Formula; Symmetry; Theory; Plasma frequency [eV]; Rms Fermi velocity [×10⁵ m/s]; Resistivity times mean free path [×10⁻¹⁶ Ω m²]; Lowest plasma frequency [eV]; Highest plasma frequency [eV]; Resistivity times mean free path along best axis [×10⁻¹⁶ Ω m²]
AlIr2MgLa2; Ibam; r2SCAN; 3.49; 4.10; 17.6; 2.00; 4.10; 12.9